Simulation summary

Formula & Symmetry & Theory & Result \\
\hline
RbCeSe₂ & #166 & r²SCAN+rVV10 & electron density of states mass 20 m_e; effective density of conduction states at 300 K 2.2e+21 per cm³; distance to the next conduction band of its spin 0.00 eV; hole density of states mass 27 m_e; effective density of valence states at 300 K 3.4e+21 per cm³; distance to the next valence band of its spin 1.53 eV \\
ScZnInGa & Pmmm & DFT-r2SCAN & plasma frequency 5.62 eV; rms Fermi velocity 8.70 ×10⁵ m/s; resistivity times mean free path 14.3 ×10⁻¹⁶ Ω m²; lowest plasma frequency 5.37 eV; highest plasma frequency 5.80 eV; resistivity times mean free path along best axis 13.8 ×10⁻¹⁶ Ω m² \\
Ag₂Se (disilver selenide) & #62 & DFT-r2SCAN & field gradient Vzz (Se) 9.40 ×10²¹ V/m²; field gradient's asymmetry (Se) 0.70 \\
Ba₂Pd & #58 & DFT-r2SCAN & quadrupole coupling size (Pd) 36.3 MHz; highest NQR line (Pd) 9.64 MHz \\